Formula & Symmetry & System & measured & Theory & Mean electron effective mass [m_e] \\
\hline
Cu3AgNb4O12 & P1 & at 7.5 GPa & - & rMS-RPBEl & 0.96 \\
rhombohedral cadmium(II) sulfide (CdS) & R3m & - & CdS (P63mc): electron mass 0.2 m_e (0 K) & DFT-LDA & 0.12 \\
monoclinic Hg2MgZn3S6 & Pm & - & - & GLLB-SC & 0.17 \\
AgCNSe & Pnnm & +2.4% biaxial strain in the (010) plane & - & DFT (PBEsol) & 0.43 \\
monoclinic ordered In0.5Al1.5S0.5Te2.5 & Cm & - & - & r²SCAN+rVV10 & 0.31 \\
monoclinic Cd3Be2STe4 & Cm & - & - & DFT (PBEsol) & 0.14 \\
tetragonal Mg2CuAlS4 & I-42m & - & - & r2SCAN meta-GGA & 0.25 \\
HfO2 & Pa-3 & on the lattice of PtO2 & - & MVS & 0.59 \\